Simulation summary

Calculations on a C atom (in a molecule with no bond to the surface; bonded to 3 H and N; one of 2 alike) of intact adsorbed 1,3-dimethylimidazol-2-ylidene on Si(100)-2×1 surface saturated with H–Si–Si–OH dimers, all oriented the same way within a row (coverage 0.85 per nm²) with r2SCAN ΔSCF on r2SCAN+rVV10 geometries (remark: not checked against measurements; the surface is metastable, as it has a lower form; at best metastable, as a reacted form is lower) yield a core-level C 1s binding-energy shift (relative to C bonded to 3 H and N in gaseous IMe) of -0.27 eV, an initial-state part of the C 1s shift (relative to C bonded to 3 H and N in gaseous IMe) of 0.98 eV and a final-state (screening) part of the C 1s shift (relative to C bonded to 3 H and N in gaseous IMe) of -1.25 eV.

With HSE06 ΔSCF on r2SCAN+rVV10 geometries, we obtain for a C atom (in C2H5; bonded to 2 H and C, and to Zr of the surface; C-C 1.52 Å, C-surface Zr 2.27 Å) of the adsorbed product of the step ZnEt* → Zn* + Et* (earlier: ZnEt2 dissociates at its bond to Et) on clean (-111)-oriented monoclinic ZrO2 surface (coverage 0.75 per nm²) (remark: not checked against measurements; the product may have lower forms) a carbon 1s binding-energy shift relative to gas-phase Zn(C2H5)2 C bonded to 3 H and C of -2.75 eV.